Relaxed structures from a DFT study of SiH3 adsorbed on Co/Si-terminated CoSi(100) precovered with 1.3 iPr-amd per nm²

They can include metastable forms and reference structures, such as a clean host or a free molecule. Learned potentials proposed many of the starting structures, and made any amorphous part.

A slab (C16Co64H37N4Si65), relaxed in rev-vdW-DF2 with the first 64 atoms held:
186
Lattice="12.4992 0 0 0 12.4992 0 0 0 25" pbc="T T F"
Co 0 2.219 6
Co 6.25 2.219 6
Co 3.125 5.344 6
Co 9.374 5.344 6
Co 0 8.469 6
Co 6.25 8.469 6
Co 3.125 11.594 6
Co 9.374 11.594 6
Si 0.983 0 6.055
Si 7.232 0 6.055
Si 4.107 3.125 6.055
Si 10.357 3.125 6.055
Si 0.983 6.25 6.055
Si 7.232 6.25 6.055
Si 4.107 9.374 6.055
Si 10.357 9.374 6.055
Si 4.687 0.58 6.874
Si 10.937 0.58 6.874
Co 2.468 1.562 6.929
Co 8.718 1.562 6.929
Si 1.562 3.704 6.874
Si 7.812 3.704 6.874
Co 5.593 4.687 6.929
Co 11.842 4.687 6.929
Si 4.687 6.829 6.874
Si 10.937 6.829 6.874
Co 2.468 7.812 6.929
Co 8.718 7.812 6.929
Si 1.562 9.954 6.874
Si 7.812 9.954 6.874
Co 5.593 10.937 6.929
Co 11.842 10.937 6.929
Co 4.687 2.468 8.21
Co 10.937 2.468 8.21
Co 1.562 5.593 8.21
Co 7.812 5.593 8.21
Co 4.687 8.718 8.21
Co 10.937 8.718 8.21
Co 1.562 11.842 8.21
Co 7.812 11.842 8.21
Si 0.58 1.562 8.264
Si 6.829 1.562 8.264
Si 3.704 4.687 8.264
Si 9.954 4.687 8.264
Si 0.58 7.812 8.264
Si 6.829 7.812 8.264
Si 3.704 10.937 8.264
Si 9.954 10.937 8.264
Co 5.344 0 9.139
Co 11.594 0 9.139
Si 3.125 0.983 9.084
Si 9.374 0.983 9.084
Co 2.219 3.125 9.139
Co 8.469 3.125 9.139
Si 0 4.107 9.084
Si 6.25 4.107 9.084
Co 5.344 6.25 9.139
Co 11.594 6.25 9.139
Si 3.125 7.232 9.084
Si 9.374 7.232 9.084
Co 2.219 9.374 9.139
Co 8.469 9.374 9.139
Si 0 10.357 9.084
Si 6.25 10.357 9.084
Co 0.01 2.218 10.422
Co 6.262 2.214 10.423
Co 9.388 5.348 10.43
Co 3.142 5.351 10.424
Co 0.01 8.471 10.42
Co 6.247 8.456 10.442
Co 3.133 11.583 10.418
Co 9.388 11.595 10.426
Si 0.978 0 10.472
Si 4.108 3.127 10.485
Si 10.354 3.12 10.492
Si 7.243 6.248 10.505
Si 0.98 6.251 10.482
Si 4.107 9.362 10.509
Si 10.357 9.367 10.492
Si 7.242 12.497 10.497
Si 4.691 0.583 11.282
Si 10.955 0.556 11.331
Co 2.483 1.522 11.296
Co 8.743 1.524 11.341
Si 1.573 3.674 11.289
Si 7.819 3.716 11.287
Co 5.61 4.669 11.292
Co 11.836 4.682 11.336
Si 4.698 6.835 11.306
Si 10.961 6.808 11.333
Co 2.478 7.796 11.329
Co 8.753 7.774 11.342
Si 1.575 9.928 11.301
Si 7.823 9.959 11.288
Co 5.613 10.909 11.307
Co 11.839 10.932 11.333
Co 4.724 2.497 12.607
Co 10.954 2.454 12.597
Co 1.588 5.564 12.577
Co 7.884 5.643 12.65
Co 10.975 8.714 12.601
Co 1.58 11.837 12.569
Co 7.888 11.894 12.633
Co 4.754 8.769 12.738
Si 3.693 10.984 12.74
Si 0.585 1.496 12.822
Si 6.843 1.548 12.784
Si 0.594 7.751 12.838
Si 6.861 7.783 12.791
Si 3.732 4.637 12.85
Si 9.99 4.678 12.872
Si 9.986 10.931 12.857
Co 8.447 3.094 13.347
Co 2.197 3.033 13.398
Si 0.075 3.977 13.43
Si 6.337 4.089 13.432
Co 5.315 6.205 13.408
Si 3.174 7.081 13.407
Co 8.458 9.339 13.351
Si 0.088 10.235 13.425
Si 6.365 10.348 13.443
Co 5.324 12.469 13.381
Si 3.212 0.935 13.462
Co 2.261 9.279 13.503
Si 9.539 0.93 13.628
Co 11.64 6.11 13.567
Si 9.556 7.19 13.632
Co 11.637 12.353 13.573
Si 4.03 9.218 14.926
H 7.866 8.441 15.143
H 2.3 9.465 15.069
H 7.8 2.101 15.15
H 1.053 5.716 15.357
H 1.043 11.958 15.352
N 11.604 0.084 15.495
N 9.469 0.977 15.461
N 11.613 6.328 15.498
N 9.492 7.25 15.463
H 4.427 10.494 15.64
H 6.972 6.373 16.013
H 4.267 8.152 15.962
H 7.012 12.461 15.992
C 8.312 1.694 16.058
C 8.372 8.025 16.055
C 10.564 0.57 16.157
H 12.226 3.805 16.201
C 0.36 5.886 16.193
C 10.58 6.827 16.16
H 12.253 10.072 16.249
C 0.358 12.157 16.189
H 1.107 1.68 16.401
H 9.472 3.503 16.425
H 9.607 9.793 16.374
H 1.036 7.92 16.539
C 7.283 0.763 16.698
C 7.312 7.148 16.719
H 6.369 1.33 16.938
C 8.64 2.945 16.884
H 7.758 3.605 16.878
C 0.209 4.526 16.881
C 8.764 9.274 16.857
H 7.907 9.966 16.859
C 0.215 10.818 16.919
C 1.066 0.753 16.993
H 6.441 7.761 16.998
H 1.207 4.132 17.133
C 1.056 6.948 17.052
H 2.103 0.431 17.177
H 2.113 6.661 17.167
H 1.214 10.446 17.194
H 7.642 0.295 17.628
H 7.677 6.645 17.627
C 10.558 0.72 17.659
C 10.577 6.965 17.663
H 12.119 4.561 17.81
H 12.109 10.866 17.836
H 10.912 1.721 17.947
H 8.885 2.731 17.933
H 9.022 9.063 17.904
H 0.61 0.977 17.967
H 11.005 7.933 17.963
H 9.549 0.59 18.06
H 11.169 6.178 18.133
H 9.561 6.906 18.06
H 0.635 7.067 18.059
H 11.208 12.485 18.136

A slab (C16Co64H37N4Si65), relaxed in rev-vdW-DF2 with the first 64 atoms held:
186
Lattice="12.4992 0 0 0 12.4992 0 0 0 25" pbc="T T F"
Co 0 2.219 6
Co 6.25 2.219 6
Co 3.125 5.344 6
Co 9.374 5.344 6
Co 0 8.469 6
Co 6.25 8.469 6
Co 3.125 11.594 6
Co 9.374 11.594 6
Si 0.983 0 6.055
Si 7.232 0 6.055
Si 4.107 3.125 6.055
Si 10.357 3.125 6.055
Si 0.983 6.25 6.055
Si 7.232 6.25 6.055
Si 4.107 9.374 6.055
Si 10.357 9.374 6.055
Si 4.687 0.58 6.874
Si 10.937 0.58 6.874
Co 2.468 1.562 6.929
Co 8.718 1.562 6.929
Si 1.562 3.704 6.874
Si 7.812 3.704 6.874
Co 5.593 4.687 6.929
Co 11.842 4.687 6.929
Si 4.687 6.829 6.874
Si 10.937 6.829 6.874
Co 2.468 7.812 6.929
Co 8.718 7.812 6.929
Si 1.562 9.954 6.874
Si 7.812 9.954 6.874
Co 5.593 10.937 6.929
Co 11.842 10.937 6.929
Co 4.687 2.468 8.21
Co 10.937 2.468 8.21
Co 1.562 5.593 8.21
Co 7.812 5.593 8.21
Co 4.687 8.718 8.21
Co 10.937 8.718 8.21
Co 1.562 11.842 8.21
Co 7.812 11.842 8.21
Si 0.58 1.562 8.264
Si 6.829 1.562 8.264
Si 3.704 4.687 8.264
Si 9.954 4.687 8.264
Si 0.58 7.812 8.264
Si 6.829 7.812 8.264
Si 3.704 10.937 8.264
Si 9.954 10.937 8.264
Co 5.344 0 9.139
Co 11.594 0 9.139
Si 3.125 0.983 9.084
Si 9.374 0.983 9.084
Co 2.219 3.125 9.139
Co 8.469 3.125 9.139
Si 0 4.107 9.084
Si 6.25 4.107 9.084
Co 5.344 6.25 9.139
Co 11.594 6.25 9.139
Si 3.125 7.232 9.084
Si 9.374 7.232 9.084
Co 2.219 9.374 9.139
Co 8.469 9.374 9.139
Si 0 10.357 9.084
Si 6.25 10.357 9.084
Co 0.009 2.219 10.424
Co 6.264 2.214 10.423
Co 9.39 5.348 10.425
Co 3.141 5.35 10.425
Co 0.009 8.472 10.424
Co 6.248 8.457 10.441
Co 3.133 11.582 10.418
Co 9.39 11.596 10.422
Si 0.978 0 10.472
Si 7.241 -0.001 10.494
Si 4.108 3.126 10.486
Si 10.354 3.121 10.495
Si 7.241 6.249 10.499
Si 0.979 6.252 10.485
Si 4.107 9.361 10.509
Si 10.358 9.367 10.498
Si 4.695 0.58 11.281
Si 10.952 0.559 11.332
Co 2.484 1.524 11.296
Co 8.742 1.525 11.334
Si 1.57 3.678 11.292
Si 7.821 3.709 11.284
Co 5.61 4.663 11.293
Co 11.836 4.686 11.339
Si 4.7 6.832 11.305
Si 10.956 6.812 11.336
Co 2.478 7.797 11.331
Co 8.752 7.774 11.333
Si 1.575 9.929 11.306
Si 7.825 9.956 11.283
Co 5.616 10.904 11.31
Co 11.841 10.933 11.338
Co 4.728 2.492 12.606
Co 10.951 2.456 12.603
Co 1.586 5.568 12.583
Co 7.877 5.633 12.627
Co 10.971 8.714 12.614
Co 1.581 11.84 12.57
Co 7.885 11.887 12.617
Co 4.759 8.763 12.73
Si 3.695 10.981 12.737
Si 0.583 1.506 12.808
Si 6.855 1.554 12.803
Si 0.592 7.759 12.836
Si 6.875 7.79 12.805
Si 3.732 4.635 12.851
Si 9.991 4.687 12.864
Si 9.992 10.942 12.855
Co 8.464 3.1 13.347
Co 8.479 9.349 13.345
Co 2.197 3.035 13.399
Si 0.07 3.991 13.444
Si 6.349 4.076 13.434
Co 5.321 6.197 13.4
Si 3.179 7.082 13.409
Si 0.087 10.248 13.442
Si 6.382 10.332 13.448
Co 5.331 12.461 13.373
Si 3.217 0.933 13.458
Co 2.269 9.281 13.509
Si 9.502 0.927 13.627
Co 11.619 6.131 13.572
Si 9.502 7.186 13.633
Co 11.631 12.375 13.568
Si 4.054 9.224 14.92
H 2.329 9.478 15.075
H 7.41 1.27 15.236
H 7.388 7.555 15.222
H 1.039 5.908 15.345
H 1.062 12.111 15.314
N 11.604 0.175 15.476
N 9.387 0.851 15.458
N 11.561 6.386 15.493
N 9.35 7.074 15.46
H 4.454 10.505 15.625
H 4.321 8.162 15.957
C 10.543 0.612 16.14
C 8.085 1.158 16.102
H 1.119 1.914 16.128
C 8.049 7.406 16.095
H 8.544 3.278 16.22
H 7.367 5.359 16.193
C 0.349 6.075 16.184
C 10.49 6.8 16.154
H 8.552 9.512 16.239
H 7.465 11.594 16.241
C 0.401 12.37 16.155
H 12.337 3.969 16.297
H 0.892 8.164 16.424
H 12.333 10.298 16.432
C 1.098 1.06 16.822
C 8.021 2.512 16.818
C 7.408 6.24 16.85
C 8.019 8.75 16.831
H 6.968 2.821 16.906
C 0.293 4.742 16.937
H 6.972 9.079 16.936
C 7.496 12.484 16.886
H 2.144 0.778 17.026
C 0.985 7.221 16.981
C 0.326 11.1 17.008
H 6.373 6.513 17.113
H 2.061 7.011 17.088
H 6.46 0.228 17.173
H 1.315 4.415 17.184
H 1.345 10.762 17.251
C 10.595 0.947 17.61
C 10.517 7.058 17.64
H 10.803 2.023 17.726
H 0.65 1.389 17.769
H 8.454 2.505 17.828
H 7.925 5.956 17.778
H 10.813 8.103 17.825
H 8.46 8.72 17.837
H 8.045 12.227 17.803
H 12.218 4.788 17.875
H 0.573 7.36 17.989
H 12.276 11.223 17.953
H 11.375 0.393 18.13
H 9.644 0.739 18.105
H 9.536 6.907 18.093
H 11.229 6.41 18.152

A slab (C16Co64H37N4Si65), relaxed in rev-vdW-DF2 with the first 64 atoms held:
186
Lattice="12.4992 0 0 0 12.4992 0 0 0 25" pbc="T T F"
Co 0 2.219 6
Co 6.25 2.219 6
Co 3.125 5.344 6
Co 9.374 5.344 6
Co 0 8.469 6
Co 6.25 8.469 6
Co 3.125 11.594 6
Co 9.374 11.594 6
Si 0.983 0 6.055
Si 7.232 0 6.055
Si 4.107 3.125 6.055
Si 10.357 3.125 6.055
Si 0.983 6.25 6.055
Si 7.232 6.25 6.055
Si 4.107 9.374 6.055
Si 10.357 9.374 6.055
Si 4.687 0.58 6.874
Si 10.937 0.58 6.874
Co 2.468 1.562 6.929
Co 8.718 1.562 6.929
Si 1.562 3.704 6.874
Si 7.812 3.704 6.874
Co 5.593 4.687 6.929
Co 11.842 4.687 6.929
Si 4.687 6.829 6.874
Si 10.937 6.829 6.874
Co 2.468 7.812 6.929
Co 8.718 7.812 6.929
Si 1.562 9.954 6.874
Si 7.812 9.954 6.874
Co 5.593 10.937 6.929
Co 11.842 10.937 6.929
Co 4.687 2.468 8.21
Co 10.937 2.468 8.21
Co 1.562 5.593 8.21
Co 7.812 5.593 8.21
Co 4.687 8.718 8.21
Co 10.937 8.718 8.21
Co 1.562 11.842 8.21
Co 7.812 11.842 8.21
Si 0.58 1.562 8.264
Si 6.829 1.562 8.264
Si 3.704 4.687 8.264
Si 9.954 4.687 8.264
Si 0.58 7.812 8.264
Si 6.829 7.812 8.264
Si 3.704 10.937 8.264
Si 9.954 10.937 8.264
Co 5.344 0 9.139
Co 11.594 0 9.139
Si 3.125 0.983 9.084
Si 9.374 0.983 9.084
Co 2.219 3.125 9.139
Co 8.469 3.125 9.139
Si 0 4.107 9.084
Si 6.25 4.107 9.084
Co 5.344 6.25 9.139
Co 11.594 6.25 9.139
Si 3.125 7.232 9.084
Si 9.374 7.232 9.084
Co 2.219 9.374 9.139
Co 8.469 9.374 9.139
Si 0 10.357 9.084
Si 6.25 10.357 9.084
Co 0.009 2.219 10.425
Co 6.265 2.215 10.424
Co 9.39 5.348 10.425
Co 3.141 5.35 10.425
Co 0.009 8.472 10.424
Co 6.248 8.457 10.441
Co 3.134 11.583 10.418
Co 9.391 11.597 10.422
Si 0.979 0 10.472
Si 7.241 0 10.493
Si 4.108 3.126 10.485
Si 10.355 3.12 10.497
Si 7.241 6.249 10.498
Si 0.979 6.252 10.485
Si 4.108 9.361 10.509
Si 10.358 9.367 10.497
Si 4.696 0.58 11.281
Si 10.952 0.56 11.332
Co 2.484 1.524 11.296
Co 8.742 1.526 11.337
Si 1.57 3.678 11.292
Si 7.823 3.708 11.288
Co 5.608 4.664 11.29
Co 11.836 4.685 11.339
Si 4.699 6.833 11.304
Si 10.956 6.811 11.336
Co 2.478 7.797 11.331
Co 8.752 7.773 11.333
Si 1.575 9.929 11.306
Si 7.825 9.955 11.283
Co 5.616 10.904 11.31
Co 11.841 10.933 11.336
Co 4.728 2.492 12.605
Co 10.95 2.455 12.608
Co 1.586 5.568 12.582
Co 7.875 5.633 12.626
Co 10.971 8.713 12.612
Co 1.582 11.839 12.57
Co 7.885 11.885 12.613
Co 4.76 8.764 12.732
Si 3.696 10.981 12.737
Si 0.583 1.505 12.808
Si 6.855 1.554 12.804
Si 3.732 4.636 12.85
Si 0.592 7.758 12.835
Si 6.875 7.79 12.805
Si 9.988 4.684 12.865
Si 9.993 10.943 12.85
Co 8.48 9.349 13.344
Co 2.197 3.035 13.398
Co 8.46 3.097 13.361
Si 0.07 3.991 13.443
Si 6.342 4.08 13.426
Co 5.32 6.199 13.399
Si 3.179 7.082 13.409
Si 0.087 10.246 13.439
Co 5.332 12.462 13.374
Si 3.218 0.932 13.456
Co 2.268 9.281 13.51
Si 6.383 10.334 13.451
Si 9.504 0.922 13.633
Co 11.618 6.13 13.569
Si 9.503 7.185 13.631
Co 11.634 12.374 13.567
Si 4.053 9.223 14.921
H 2.327 9.476 15.077
H 7.369 1.082 15.233
H 7.393 7.56 15.221
H 1.039 5.899 15.34
H 1.043 12.04 15.33
N 11.59 0.122 15.482
N 9.363 0.757 15.461
N 11.563 6.385 15.49
N 9.353 7.08 15.459
H 4.452 10.505 15.627
H 8.418 3.249 15.739
H 1.134 1.854 16.01
H 4.319 8.162 15.959
C 8.07 1.133 16.085
C 8.056 7.423 16.093
C 10.5 0.47 16.151
H 7.375 5.38 16.225
C 0.35 6.067 16.181
C 10.494 6.804 16.152
H 8.543 9.534 16.181
C 0.387 12.327 16.165
H 12.324 3.962 16.296
H 0.898 8.154 16.427
C 8.041 2.591 16.548
H 12.284 10.285 16.578
H 7.638 11.608 16.741
C 1.075 1.057 16.768
H 7.005 2.894 16.766
C 8.033 8.78 16.806
C 0.289 4.734 16.931
C 7.413 6.271 16.867
H 6.987 9.101 16.933
H 2.106 0.785 17.044
C 0.991 7.208 16.979
C 7.49 0.138 17.095
H 6.377 6.548 17.119
H 2.068 6.997 17.08
C 0.34 11.096 17.077
H 6.404 0.311 17.161
H 1.311 4.401 17.172
H 1.367 10.739 17.25
H 8.652 2.787 17.443
C 10.526 7.066 17.637
C 10.462 0.517 17.659
H 0.588 1.471 17.663
H 7.924 6.003 17.802
H 10.847 8.104 17.819
H 8.505 8.773 17.798
H 12.221 4.782 17.873
H 9.818 1.325 18.016
H 0.585 7.344 17.99
H 7.901 0.231 18.108
H 11.455 0.664 18.082
H 9.543 6.939 18.09
H 12.377 11.279 18.056
H 10.064 12.068 18.052
H 11.223 6.403 18.151

A slab (C16Co64H37N4Si65), relaxed in rev-vdW-DF2 with the first 64 atoms held:
186
Lattice="12.4992 0 0 0 12.4992 0 0 0 25" pbc="T T F"
Co 0 2.219 6
Co 6.25 2.219 6
Co 3.125 5.344 6
Co 9.374 5.344 6
Co 0 8.469 6
Co 6.25 8.469 6
Co 3.125 11.594 6
Co 9.374 11.594 6
Si 0.983 0 6.055
Si 7.232 0 6.055
Si 4.107 3.125 6.055
Si 10.357 3.125 6.055
Si 0.983 6.25 6.055
Si 7.232 6.25 6.055
Si 4.107 9.374 6.055
Si 10.357 9.374 6.055
Si 4.687 0.58 6.874
Si 10.937 0.58 6.874
Co 2.468 1.562 6.929
Co 8.718 1.562 6.929
Si 1.562 3.704 6.874
Si 7.812 3.704 6.874
Co 5.593 4.687 6.929
Co 11.842 4.687 6.929
Si 4.687 6.829 6.874
Si 10.937 6.829 6.874
Co 2.468 7.812 6.929
Co 8.718 7.812 6.929
Si 1.562 9.954 6.874
Si 7.812 9.954 6.874
Co 5.593 10.937 6.929
Co 11.842 10.937 6.929
Co 4.687 2.468 8.21
Co 10.937 2.468 8.21
Co 1.562 5.593 8.21
Co 7.812 5.593 8.21
Co 4.687 8.718 8.21
Co 10.937 8.718 8.21
Co 1.562 11.842 8.21
Co 7.812 11.842 8.21
Si 0.58 1.562 8.264
Si 6.829 1.562 8.264
Si 3.704 4.687 8.264
Si 9.954 4.687 8.264
Si 0.58 7.812 8.264
Si 6.829 7.812 8.264
Si 3.704 10.937 8.264
Si 9.954 10.937 8.264
Co 5.344 0 9.139
Co 11.594 0 9.139
Si 3.125 0.983 9.084
Si 9.374 0.983 9.084
Co 2.219 3.125 9.139
Co 8.469 3.125 9.139
Si 0 4.107 9.084
Si 6.25 4.107 9.084
Co 5.344 6.25 9.139
Co 11.594 6.25 9.139
Si 3.125 7.232 9.084
Si 9.374 7.232 9.084
Co 2.219 9.374 9.139
Co 8.469 9.374 9.139
Si 0 10.357 9.084
Si 6.25 10.357 9.084
Co 0.009 2.219 10.425
Co 6.265 2.215 10.424
Co 9.39 5.347 10.425
Co 3.14 5.35 10.425
Co 0.009 8.472 10.424
Co 6.248 8.457 10.441
Co 3.134 11.582 10.418
Co 9.391 11.597 10.422
Si 0.979 -0.001 10.472
Si 7.241 0 10.493
Si 4.108 3.126 10.485
Si 10.354 3.12 10.497
Si 7.241 6.248 10.498
Si 0.979 6.252 10.485
Si 4.108 9.361 10.509
Si 10.358 9.367 10.497
Si 4.696 0.58 11.281
Si 10.952 0.56 11.332
Co 2.484 1.524 11.296
Co 8.742 1.526 11.337
Si 1.57 3.678 11.292
Si 7.823 3.708 11.288
Co 5.608 4.664 11.29
Co 11.835 4.685 11.339
Si 4.699 6.833 11.304
Si 10.956 6.811 11.336
Co 2.478 7.797 11.331
Co 8.752 7.773 11.333
Si 1.575 9.929 11.306
Si 7.825 9.954 11.283
Co 5.615 10.904 11.31
Co 11.841 10.933 11.336
Co 4.728 2.492 12.605
Co 10.95 2.455 12.608
Co 1.586 5.568 12.583
Co 7.875 5.632 12.626
Co 10.971 8.713 12.613
Co 1.582 11.839 12.57
Co 7.885 11.885 12.613
Co 4.76 8.764 12.732
Si 3.696 10.981 12.737
Si 0.583 1.505 12.808
Si 6.855 1.554 12.804
Si 3.731 4.636 12.85
Si 0.592 7.758 12.835
Si 6.875 7.79 12.805
Si 9.987 4.684 12.865
Si 9.993 10.943 12.851
Co 8.48 9.349 13.344
Co 2.197 3.035 13.398
Co 8.46 3.096 13.362
Si 0.07 3.991 13.444
Si 6.341 4.08 13.426
Co 5.32 6.199 13.399
Si 3.179 7.082 13.409
Si 0.087 10.245 13.439
Co 5.332 12.462 13.374
Si 3.218 0.932 13.456
Co 2.268 9.281 13.51
Si 6.383 10.333 13.451
Si 9.504 0.922 13.633
Co 11.618 6.13 13.57
Si 9.502 7.184 13.631
Co 11.635 12.374 13.566
Si 4.053 9.223 14.921
H 2.327 9.476 15.077
H 7.367 1.068 15.234
H 7.387 7.547 15.219
H 1.037 5.903 15.341
H 1.044 12.042 15.33
N 11.592 0.123 15.481
N 9.363 0.754 15.46
N 11.56 6.385 15.491
N 9.35 7.075 15.459
H 4.452 10.505 15.626
H 8.408 3.242 15.735
H 1.133 1.859 16.005
H 4.319 8.162 15.959
C 8.069 1.125 16.085
C 8.051 7.414 16.092
C 10.501 0.471 16.151
H 7.38 5.367 16.226
C 0.349 6.069 16.182
C 10.491 6.801 16.152
H 8.528 9.526 16.178
C 0.389 12.331 16.164
H 12.327 3.963 16.298
H 0.892 8.158 16.426
C 8.032 2.583 16.544
H 12.287 10.29 16.583
C 1.076 1.063 16.764
H 6.994 2.883 16.761
C 8.023 8.77 16.804
H 7.653 11.599 16.75
C 0.291 4.736 16.933
C 7.411 6.26 16.866
H 6.976 9.088 16.933
H 2.109 0.792 17.038
C 0.986 7.213 16.979
C 7.495 0.13 17.098
H 6.373 6.532 17.115
H 2.063 7.003 17.082
C 0.343 11.102 17.079
H 6.408 0.293 17.162
H 1.313 4.406 17.173
H 1.37 10.745 17.252
H 8.641 2.784 17.44
C 10.521 7.062 17.638
C 10.465 0.522 17.659
H 0.591 1.478 17.659
H 7.921 5.996 17.804
H 10.841 8.101 17.82
H 8.497 8.767 17.796
H 12.223 4.784 17.875
H 9.818 1.329 18.014
H 0.578 7.349 17.989
H 7.903 0.232 18.112
H 11.457 0.673 18.08
H 9.537 6.934 18.09
H 12.382 11.288 18.059
H 10.07 12.073 18.056
H 11.218 6.4 18.152
